| Compound | Space group | Case | Functional | Remark | Result | experiment |
|---|---|---|---|---|---|---|
| TaNbN<sub>2</sub> | C2, no. 5 | ε<sub>biax</sub> = +0.5% in the (010) plane | r2SCAN+rVV10 | - | theoretical VBM–CBM gap 0.0 eV | - |
| AlGa<sub>3</sub>P<sub>4</sub> | P-43m, no. 215 | ε<sub>biax</sub> = +3% in the (001) plane | HSE06@PBE | - | theoretical minimum direct band gap 1.921 eV | - |
| Ga<sub>2</sub>SeS | P-6m2, no. 187 | +2% [1-100] uniaxial strain | PBE+D3(BJ) | - | mean lateral strain ε<sub>lat</sub> -0.448 % | - |
| Ta2NbC3 | Immm | - | PET-OMAD-S (machine-learned potential) | - | average volume per atom 11 Å³ per atom | - |
| gamma-CuI | - | - | GFN1-xTB (tight binding) | - | m<sub>e</sub>* 0.16 m₀ | electron mass 0.3 m_e (from emission band temperature shift, exciton-electron collision emission) |
| CuPt-ordered In<sub>2</sub>PAs | - | - | r2SCAN | - | average volume per atom 27 Å³ per atom | - |
| 1T-SnS<sub>2</sub> | - | - | HSE06@PBE | doubtful: the k-points may have missed a band edge, or a crossing of bands | theoretical VBM–CBM gap 2.1 eV | band gap 2.1 eV (berndtite) |
| Hf3ZrO8 | Pm-3m | - | GW (G₀W₀@PBE) | - | theoretical minimum direct band gap 4.832 eV | - |